PdPt₃S₄ (C2/m, no. 12)
functional: r²SCAN
cell volume per atom: 17.0 Å^3/atom

Ge₇S₅SeTe (R3m, no. 160)
functional: MACE-MPA-0 (machine-learned potential)
cell volume per atom: 22.5 Å^3/atom

PtRh₂Ga (Cmmm, no. 65)
functional: PBEsol
cell volume per atom: 14.0 Å^3/atom

AgZnAsO₄ (I4̄, no. 82), +1.5% (001) biaxial strain
functional: PBEsol
cell volume per atom: 14.5 Å^3/atom